DFT results

Q: What does r²SCAN+rVV10 give for pyrrole adsorbed on bare TiN(100) (molecular adsorption, coverage 0.86 nm⁻²)?
A: The min. d(C–Ti), adsorbate C to surface Ti is 2.98 angstrom.